Q: What does DFT-r2SCAN give for TaRh2Zn (space group Fm-3m)?
A: The imaginary dielectric function ε<sub>2</sub> (interband only) at 3 eV is 22 and the imaginary dielectric function ε<sub>2</sub> (interband only) at 5 eV is 14.

Q: What does DFT-r2SCAN give for Mg1 Rh9 V2 (space group P4/mmm, #123)?
A: The calculated bandgap energy is 0.00 eV.

Task: estimate the r²SCAN+rVV10 result for Ba2 Bi2 Pd1 (space group C2/m, #12).
Answer: total DOS at the Fermi energy calculated with SOC 0.51 per eV per atom

Q: What does r²SCAN+U give for Ba2 Mn1 O7 Si2 (space group C2/c, #15)?
A: The E<sub>hull</sub> is 7 meV/atom and the density is 4.50 g/cm³.